Calculated properties

Ti2Na2Sb2O [I4/mmm] | revPBE | formation energy from the elements: -1.04 eV per atom